First-principles data

PBEsol on HSE06 geometries predicts that an N dangling bond (backed by two Si) with added F (charge 0; 5.0 Å into the amorphous Si4O5N2 from the interface; nearest its centre are N at 0.7 Å, F at 0.7 Å and Si at 2.1 Å) in a stack of Si4O5N2 on Si(001) (remark: atoms' shifts narrowly missed their lab check; one small model of the interface) has an initial-state contribution to the defect-induced Si 2p binding-energy shift of an atom 3.2 Å from the defect's center of -0.04 eV, an initial-state O 1s core-electron binding energy shift (ΔCEBE) induced by the defect on one atom lying 3.2 Å from its centre, the lower in value of 2 classes at that radius of -0.23 eV, a change in O 1s binding energy on introducing the defect (initial-state model, single atom, higher in value of 2 kinds of site 3.2 Å from the defect centre) of -0.01 eV, an initial-state contribution to the defect-induced O 1s binding-energy shift of an atom 3.3 Å from the defect's center of 0.20 eV, an initial-state contribution to the defect-induced N 1s binding-energy shift of an atom 3.4 Å from the defect's center of 0.22 eV and an initial-state contribution to the defect-induced Si 2p binding-energy shift of an atom 3.5 Å from the defect's center of 0.04 eV.